Simulation summary

Task: estimate the optB88-vdW result for MgHfAsP [P2/m] (remark: doubtful: it includes the strain energy of another functional's geometry).
Answer: formation energy referenced to the R-3m phases of MgHfAs2 and MgHfP2 11.12 meV/atom